Compound  Symmetry  Theory  E_form [eV/atom]
MnNiRhSn  F-43m  r2SCAN meta-GGA  -0.37
TaAu  P4/nmm, tetragonal  r2SCAN meta-GGA  -0.11